Computed values

| Formula | Space group | System | Theory | Remark | Isotropic ²⁷Al HFCC [MHz] | b(²⁷Al) = (A_∥ − A_iso)/2 [MHz] |
|---|---|---|---|---|---|---|
| alpha-Al2O3 | R-3c, no. 167 | hydrogen–lanthanum complex (H_i–La_Al), charge 0, spin 1/2, about C1 symmetry, nucleus: Al with 6 O at 1.86 to 1.98 Å and 1 H at 1.90 Å, 1.9 Å from the atom with the most spin | HSE06 | this charge is never the stable one; the isotropic part lacks core polarization | -29.3 | 3.33 |
| wurtzite AlN | - | zirconium–silicon complex (Zr_Al–Si_Al), charge 0, spin 1, about C1 symmetry, nucleus: Al with 4 N at 1.84 to 1.91 Å, 3.19 Å from the atom with the most spin | r2SCAN on HSE06 geometries | the isotropic part lacks core polarization | 6.80 | 0.47 |